Computed values

## FeMn2Ni12Pt in Pmmm, -2% isotropic strain within the (010) plane
GGA-PBEsol results
spin polarisation near the Fermi level: -23.15 %
largest spin moment on one atom: 3.135 μB
mean in-plane stress, positive in tension: -6.098 GPa

## FeMgO3 in R-3
GGA-PBE results
spin polarisation near the Fermi level: -100 %
largest spin moment on one atom: 1.609 μB

## H2CoO2 in P-3m1, -0.5% biaxial strain in the (0001) plane
LDA+U results
spin polarisation near the Fermi level: -100 %
largest spin moment on one atom: 2.653 μB

## Te2V, two-dimensional (2D) nanosheet
GGA-PBE results
spin polarisation near the Fermi level: -20.70 %